Calculated properties

Compound; Space group; Method; GdPd2Ga3–GdPd2Si3 mixing energy (P6/mmm endmembers as reference) [meV per atom]; Isotropic Poisson ratio (VRH); Isotropic aggregate V_P [km/s]; Transverse sound velocity v_t of the polycrystalline aggregate [km/s]; Debye temperature (elastic) [K]
GdPd2GaSi2; Cmmm; DFT (PBEsol); -19.44; 0.307; 5.068; 2.675; 350.6